DFT results

## reaction Ru(Me-amd)2(CO)2* → Ru(Me-amd)(CO)2* + Me-amd* on Al-terminated RuAl(100) precovered with 4.3 C2H5 per nm², 1.61 nm² cell, Me-amd: N,N'-dimethylacetamidinate
harmonic transition-state theory on RPBE//rev-vdW-DF2 results
remark: the barrier may be too high, as the path starts above the reactants' lowest state; only an estimate, as no saddle converged; may be too fast, as any rise to the separated fragments isn't counted
log10 of the reaction probability per collision from the gas (300 °C, if the layer doesn't block it): -49.3

## Mo in Im-3m, cleavage through a sheet of Ir on Mo sites in the (100) plane, 2.52 Ir per nm² or 1 per 4 primitive cells of the plane, neutral cell, cut between atomic planes 1.58 Å apart
r2SCAN results
remark: r2SCAN probably overstates the clean faces' magnetism
rigid separation energy (at a rigid opening of 0.25 Å): 0.361 J/m²
rigid separation energy (at a rigid opening of 0.45 Å): 1.006 J/m²
rigid separation energy (at a rigid opening of 0.65 Å): 1.776 J/m²
rigid separation energy (at a rigid opening of 0.9 Å): 2.757 J/m²
rigid separation energy (at a rigid opening of 1.4 Å): 4.392 J/m²
rigid separation energy (at a rigid opening of 2.2 Å): 5.904 J/m²